Calculated properties

samarium cobalt boride SmCo3B2 [No. 191]
functional: r2SCAN
electric field gradient Vzz at Co: -3.32 ×10²¹ V/m²
EFG asymmetry (Co): 0.95
absolute value of eQV_zz/h at the cobalt nucleus: 33.7 MHz
highest NQR transition frequency for Co: 6.51 MHz
electric field gradient Vzz at B: -0.15 ×10²¹ V/m²
EFG asymmetry (B): 0.20

C16H9BCl4F2N2O [No. 2]
functional: r2SCAN+rVV10
electric field gradient Vzz at B: -0.078 ×10²¹ V/m²
EFG asymmetry (B): 0.96
absolute value of eQV_zz/h at the boron nucleus: 0.076 MHz
highest NQR transition frequency for B: 0.044 MHz
electric field gradient Vzz at O: 16.8 ×10²¹ V/m²
EFG asymmetry (O): 0.60

thallium vanadium chloride Tl3VCl6 [No. 14]
functional: r2SCAN+U+rVV10
electric field gradient Vzz at V: 7.25 ×10²¹ V/m²
EFG asymmetry (V): 0.31
absolute value of eQV_zz/h at the vanadium nucleus: 9.12 MHz
highest NQR transition frequency for V: 1.93 MHz

BaLaSn [I4/mmm]
functional: r2SCAN
electric field gradient Vzz at Ba: 0.53 ×10²¹ V/m²
EFG asymmetry (Ba): 0.00
absolute value of eQV_zz/h at the barium nucleus: 3.04 MHz
highest NQR transition frequency for Ba: 1.52 MHz
electric field gradient Vzz at La: 19.8 ×10²¹ V/m²
EFG asymmetry (La): 0.32